Calculated properties

* hexagonal Mn2Zr in P63/mmc, hexagonal: r2SCAN Zr 4d orbital occupancy per atom 3.3, occupied Zr 4d band centre relative to E_F -1.62 eV, Mn 3d orbital occupancy per atom 5.6, occupied Mn 3d band centre relative to E_F -2.80 eV
* tetragonal Ga2V2Ti in P4/mbm, tetragonal: r2SCAN Ga 4p orbital occupancy per atom 2.5, occupied Ga 4p band centre relative to E_F -2.92 eV
* orthorhombic Ni2Y5Se2 in Cmce, orthorhombic: r2SCAN Y 4d orbital occupancy per atom 2.1, occupied Y 4d band centre relative to E_F -2.15 eV, Ni 3d orbital occupancy per atom 8.8, occupied Ni 3d band centre relative to E_F -1.96 eV, Se 4p orbital occupancy per atom 4.7, occupied Se 4p band centre relative to E_F -4.61 eV
* monoclinic Ni2TaSe6 in C2/m, monoclinic: r²SCAN+rVV10 Ni 3d orbital occupancy per atom 8.6, occupied Ni 3d band centre relative to E_F -3.03 eV, Ta 5d orbital occupancy per atom 3.7, Se 4p orbital occupancy per atom 4.4, occupied Se 4p band centre relative to E_F -3.63 eV
* monoclinic MnK4As2S8 in P2/c, monoclinic: r²SCAN+rVV10 K 3p orbital occupancy per atom 6.0, centre of gravity of the occupied K 3p states with respect to the top of the valence band -13.33 eV, Mn 3d orbital occupancy per atom 5.3, centre of gravity of the occupied Mn 3d states with respect to the top of the valence band -2.42 eV, As 4s orbital occupancy per atom 1.4, centre of gravity of the occupied As 4s states with respect to the top of the valence band -13.28 eV
* hexagonal Sr5Sb3Br in P63/mcm, hexagonal: r²SCAN+rVV10 Sb 5s orbital occupancy per atom 1.8, centre of gravity of the occupied Sb 5s states with respect to the top of the valence band -8.90 eV, Sb 5p orbital occupancy per atom 4.9, centre of gravity of the occupied Sb 5p states with respect to the top of the valence band -2.02 eV, Br 4p orbital occupancy per atom 5.7, centre of gravity of the occupied Br 4p states with respect to the top of the valence band -5.73 eV
* triclinic C22H26CdN8O6 in P-1, triclinic: r²SCAN+rVV10 Cd 4d orbital occupancy per atom 10, centre of gravity of the occupied Cd 4d states with respect to the top of the valence band -6.47 eV, C 2p orbital occupancy per atom 2.8, centre of gravity of the occupied C 2p states with respect to the top of the valence band -4.78 eV, O 2p orbital occupancy per atom 4.5, centre of gravity of the occupied O 2p states with respect to the top of the valence band -3.48 eV
* orthorhombic Ga3PtRu2 in Cmmm, orthorhombic: r2SCAN Ru 4d orbital occupancy per atom 7.5, occupied Ru 4d band centre relative to E_F -2.23 eV, Pt 5d orbital occupancy per atom 9.0, occupied Pt 5d band centre relative to E_F -3.85 eV, Ga 4s orbital occupancy per atom 1.0, occupied Ga 4s band centre relative to E_F -7.83 eV
* monoclinic BiAc2Rb3S6 in C2/m, monoclinic: r²SCAN+rVV10 Ac 5f orbital occupancy per atom 0.5, centre of gravity of the occupied Ac 5f states with respect to the top of the valence band -2.28 eV, S 3p orbital occupancy per atom 4.9, centre of gravity of the occupied S 3p states with respect to the top of the valence band -1.03 eV
* La2Ir4Ge3Sb in P-4m2: r2SCAN La 5d orbital occupancy per atom 2.1, occupied La 5d band centre relative to E_F -2.90 eV, La 4f orbital occupancy per atom 0.2, occupied La 4f band centre relative to E_F -2.03 eV, Ir 5d orbital occupancy per atom 8.1, occupied Ir 5d band centre relative to E_F -3.03 eV
* tetragonal AlInZn2La in I-4m2, tetragonal: r2SCAN La 5d orbital occupancy per atom 2.5, occupied La 5d band centre relative to E_F -1.98 eV, La 4f orbital occupancy per atom 0.1, occupied La 4f band centre relative to E_F -1.52 eV, Zn 3d orbital occupancy per atom 9.9, occupied Zn 3d band centre relative to E_F -7.52 eV
* monoclinic NpNaRbCl5 in C2/c, monoclinic: r²SCAN+U Rb 4p orbital occupancy per atom 6.0, centre of gravity of the occupied Rb 4p states with respect to the top of the valence band -10.57 eV, Np 6d orbital occupancy per atom 1.6, Np 5f orbital occupancy per atom 4.2, centre of gravity of the occupied Np 5f states with respect to the top of the valence band -0.35 eV, Cl 3p orbital occupancy per atom 5.5
* szomolnokite (FeSO4·H2O) in C2/c, monoclinic: r²SCAN+U O 2p orbital occupancy per atom 5.0, centre of gravity of the occupied O 2p states with respect to the top of the valence band -4.89 eV
* monoclinic Tl3LiSe2 in C2/m, monoclinic: r²SCAN+rVV10 Tl 6s orbital occupancy per atom 1.7, centre of gravity of the occupied Tl 6s states with respect to the top of the valence band -4.72 eV, Tl 6p orbital occupancy per atom 1.1, Se 4p orbital occupancy per atom 4.7, centre of gravity of the occupied Se 4p states with respect to the top of the valence band -1.83 eV
* La4AlSi3 in Pmm2: r2SCAN La 5d orbital occupancy per atom 2.2, occupied La 5d band centre relative to E_F -1.69 eV, La 4f orbital occupancy per atom 0.1, occupied La 4f band centre relative to E_F -1.48 eV, Al 3p orbital occupancy per atom 2.1, occupied Al 3p band centre relative to E_F -1.98 eV
* VPt6Sn in P4/mmm: r2SCAN V 3d orbital occupancy per atom 3.7, occupied V 3d band centre relative to E_F -2.51 eV, Pt 5d orbital occupancy per atom 9.0, occupied Pt 5d band centre relative to E_F -3.75 eV, Sn 5s orbital occupancy per atom 1.4, occupied Sn 5s band centre relative to E_F -8.45 eV
* trigonal TlLi4Br5 in P3m1, trigonal: r²SCAN+rVV10 Tl 6s orbital occupancy per atom 1.9, centre of gravity of the occupied Tl 6s states with respect to the top of the valence band -3.82 eV, Tl 6p orbital occupancy per atom 0.9, Br 4p orbital occupancy per atom 5.7, centre of gravity of the occupied Br 4p states with respect to the top of the valence band -1.51 eV
* SrMnCoAs2 in I-4m2: r2SCAN As 4p orbital occupancy per atom 4.4, occupied As 4p band centre relative to E_F -3.25 eV
* Ca3ScSe4 in P4/mmm: r2SCAN Sc 3d orbital occupancy per atom 1.8, occupied Sc 3d band centre relative to E_F -2.93 eV, Se 4p orbital occupancy per atom 5.3, occupied Se 4p band centre relative to E_F -4.35 eV
* rhombohedral FrNiC2O6 in R-3, rhombohedral: r²SCAN+U Ni 3d orbital occupancy per atom 8.1, occupied Ni 3d band centre relative to E_F -2.89 eV, C 2p orbital occupancy per atom 1.4, occupied C 2p band centre relative to E_F -6.43 eV, O 2p orbital occupancy per atom 4.8, occupied O 2p band centre relative to E_F -3.59 eV
* hexagonal FeTi6Te2 in P-62m, hexagonal: r2SCAN Te 5p orbital occupancy per atom 4.4, occupied Te 5p band centre relative to E_F -5.31 eV
* tetragonal LaSr12Ba3 in P4/mmm, tetragonal: r2SCAN Ba 5p orbital occupancy per atom 6.0, occupied Ba 5p band centre relative to E_F -14.65 eV, La 5d orbital occupancy per atom 2.8, occupied La 5d band centre relative to E_F -0.63 eV, La 4f orbital occupancy per atom 0.032
* orthorhombic Cu3Pt2La in Cmmm, orthorhombic: r2SCAN Cu 3d orbital occupancy per atom 9.7, occupied Cu 3d band centre relative to E_F -3.09 eV
* Ba3Pt4Al4 in Cmcm: r2SCAN Ba 5p orbital occupancy per atom 6.0, occupied Ba 5p band centre relative to E_F -13.91 eV, Pt 5d orbital occupancy per atom 9.2, occupied Pt 5d band centre relative to E_F -3.40 eV, Al 3p orbital occupancy per atom 2.3, occupied Al 3p band centre relative to E_F -3.40 eV
* In4Sn2Bi in R-3m: r2SCAN Sn 5p orbital occupancy per atom 2.2, occupied Sn 5p band centre relative to E_F -3.18 eV, Bi 6s orbital occupancy per atom 1.9, occupied Bi 6s band centre relative to E_F -10.79 eV, Bi 6p orbital occupancy per atom 3.0, occupied Bi 6p band centre relative to E_F -2.91 eV
* hexagonal ReHfSi in P-62m, hexagonal: r2SCAN Hf 5d orbital occupancy per atom 3.2, occupied Hf 5d band centre relative to E_F -2.81 eV, Re 5d orbital occupancy per atom 6.2, occupied Re 5d band centre relative to E_F -2.43 eV, Si 3p orbital occupancy per atom 2.9, occupied Si 3p band centre relative to E_F -3.85 eV
* monoclinic PdNiTi2Ge2 in Pm, monoclinic: r2SCAN Ti 3d orbital occupancy per atom 2.8, centre of gravity of the occupied Ti 3d states with respect to the top of the valence band -1.92 eV, Ni 3d orbital occupancy per atom 8.8, centre of gravity of the occupied Ni 3d states with respect to the top of the valence band -2.64 eV, Pd 4d orbital occupancy per atom 9.1, centre of gravity of the occupied Pd 4d states with respect to the top of the valence band -4.32 eV
* trigonal GaInSrF6 in P312, trigonal: r2SCAN In 5s orbital occupancy per atom 1.9, centre of gravity of the occupied In 5s states with respect to the top of the valence band -0.98 eV, In 5p orbital occupancy per atom 0.3, centre of gravity of the occupied In 5p states with respect to the top of the valence band -3.92 eV, Ga 4s orbital occupancy per atom 0.4, centre of gravity of the occupied Ga 4s states with respect to the top of the valence band -7.00 eV
* tetragonal AlMnIr2 in P4/mmm, tetragonal: r2SCAN Ir 5d orbital occupancy per atom 8.2, occupied Ir 5d band centre relative to E_F -3.35 eV, Mn 3d orbital occupancy per atom 5.5, occupied Mn 3d band centre relative to E_F -3.00 eV, Al 3p orbital occupancy per atom 2.3, occupied Al 3p band centre relative to E_F -4.90 eV
* Sr2CaYTe4 in P2/m: r²SCAN+rVV10 Y 4d orbital occupancy per atom 2.1, Te 5s orbital occupancy per atom 1.8, occupied Te 5s band centre relative to E_F -12.36 eV, Te 5p orbital occupancy per atom 5.1, occupied Te 5p band centre relative to E_F -3.96 eV
* monoclinic Sn2Pd8Ti in C2/m, monoclinic: r2SCAN Sn 5p orbital occupancy per atom 2.6, occupied Sn 5p band centre relative to E_F -3.91 eV
* Mg(IO3)2·4H2O in P21/c: r²SCAN+rVV10 H 1s orbital occupancy per atom 0.4, centre of gravity of the occupied H 1s states with respect to the top of the valence band -6.44 eV, I 5p orbital occupancy per atom 2.3, centre of gravity of the occupied I 5p states with respect to the top of the valence band -4.56 eV, O 2p orbital occupancy per atom 5.0, centre of gravity of the occupied O 2p states with respect to the top of the valence band -2.41 eV